Calculated properties

crystal	symmetry	case	method	remark	result	observed
CoFeS2	Aem2	-	r2SCAN+rVV10	-	cobalt phonon band centre 177 1/cm; iron phonon band centre 205 1/cm; sulfur phonon band centre 264 1/cm	-
CaFe2Si4O12	C2	at 300 K	r2SCAN+U	-	50% thermal conductivity accumulation frequency 78 1/cm; 90% thermal conductivity accumulation frequency 240 1/cm	-
wulfenite (PbMoO4)	No. 88	-	DFT (r2SCAN)	-	max. polar LO freq. 893 1/cm	-
α-MgPd3	I4/mmm	-	DFT (r2SCAN)	-	energy of the highest-frequency phonon mode 32 meV	-
orthorhombic Sr2CuF6	No. 64	-	DFT (r2SCAN)	without LO-TO splitting	highest-frequency Γ mode without LO–TO splitting 515 1/cm	-
triclinic ordered In0.5Ga1.5O3	No. 2	-	DFT (r2SCAN)	-	slope of ω(P) for the highest-energy phonon 5.0 cm-1/GPa; mode gamma of the highest-energy phonon 1.11; minimum Grüneisen coefficient of vibrational modes with wavenumbers of at least 50 cm-1 -0.7; B 163 GPa	-
CuGeO3	R-3	-	r2SCAN and HSE06	-	ion-clamped dielectric constant 2.67; ε_0 − ε_∞ 1.76; refractive index 1.63; double refraction 0.032; reflectance in the transparent region below the gap 0.058; clamped-ion polarisability 7.26 Å³ per formula unit	CuGeO3 (Pmma): electronic permittivity = 3 (along y, axis labelled y in source)
ZnTe	-	tellurium 3d5/2 core state	hybrid DFT (HSE06)	-	E_B referred to the valence-band maximum (VBM) 569.13 eV	-
trigonal TbCrTeO6	No. 163	-	r2SCAN+U	-	per-axis rms displacement of Tb atoms from equilibrium at 298 K 0.067 Å; per-axis rms displacement of Cr atoms from equilibrium at 298 K 0.059 Å; per-axis rms displacement of Te atoms from equilibrium at 298 K 0.054 Å; per-axis rms displacement of O atoms from equilibrium at 298 K 0.076 Å	-
SiCl3	C2/m	-	DFT (r2SCAN)	-	electron-phonon contribution to the band gap temperature coefficient at 300 K (fixed lattice) -1.16 meV/K; electron-phonon zero-point renormalization of the band gap (fixed lattice) -417 meV; constant-volume vibrational band-gap renormalisation at 300 K -637 meV	-
tetragonal AgIn2AsS2	No. 119	mobile holes (h⁺)	r2SCAN + spin-orbit coupling	The undoped crystal's own electrons and holes change the coefficient by 10 μV/K or more up to 10¹⁹ per cm³ at 600 K and up to 10²⁰ at 900 K, and the second set's often at heavier doping and lower temperature too. Those values, of which some even have their sign reversed, hang on the gap, and on giving electrons and holes the same relaxation time. r2SCAN usually makes a gap too narrow. HSE06 gives these bands a gap of 0.77 eV	absolute Seebeck coefficient S(T = 600 K) at doping level N = 1e+18 cm⁻³ -79 μV/K; absolute Seebeck coefficient S(T = 600 K) at doping level N = 1e+19 cm⁻³ 373 μV/K; absolute Seebeck coefficient S(T = 600 K) at doping level N = 1e+20 cm⁻³ 253 μV/K; absolute Seebeck coefficient S(T = 600 K) at doping level N = 1e+21 cm⁻³ 105 μV/K	-
tetragonal TaN	No. 109	-	HSE06 + spin-orbit coupling	-	undoped conductivity σ along lattice vector a divided by scattering time τ at 600 K 0.0061 ×10¹⁸ per Ω m s; undoped conductivity σ along lattice vector a divided by scattering time τ at 900 K 0.13 ×10¹⁸ per Ω m s; relaxation-time-normalized electrical conductivity of the undoped crystal parallel to the c axis at 600 K 0.0038 ×10¹⁸ per Ω m s; relaxation-time-normalized electrical conductivity of the undoped crystal parallel to the c axis at 900 K 0.078 ×10¹⁸ per Ω m s	-
monoclinic Bi2Si2O7	No. 12	n-type carriers	HSE06 + spin-orbit coupling	-	absolute Seebeck coefficient S(T = 900 K) at doping level N = 1e+18 cm⁻³ -616 μV/K; absolute Seebeck coefficient S(T = 900 K) at doping level N = 1e+19 cm⁻³ -418 μV/K; absolute Seebeck coefficient S(T = 900 K) at doping level N = 1e+20 cm⁻³ -227 μV/K; absolute Seebeck coefficient S(T = 900 K) at doping level N = 1e+21 cm⁻³ -79 μV/K	-
monoclinic PdGeO4	No. 12	-	r2SCAN + spin-orbit coupling	-	intrinsic electrical conductivity divided by the relaxation time at 900 K 0.00020 ×10¹⁸ per Ω m s	-
triclinic LaVN3	No. 1	-	DFT (r2SCAN)	signs depend on the cell's orientation	piezoelectric stress constant (e21) 0.79 C/m²; piezoelectric stress constant (e22) 2.34 C/m²; piezoelectric stress constant (e23) 0.47 C/m²; piezoelectric stress constant (e24) -0.42 C/m²; piezoelectric stress constant (e25) -0.33 C/m²; piezoelectric stress constant (e26) -0.57 C/m²	-
Mg5Te4S	P3m1	-	r2SCAN+rVV10 and r2SCAN	-	frequency of the strongest IR mode 255 1/cm; integrated molar absorption coefficient of the strongest IR band 1231 km/mol; sum of infrared (IR) band intensities 2985 km/mol; max. polar LO freq. 389 1/cm	-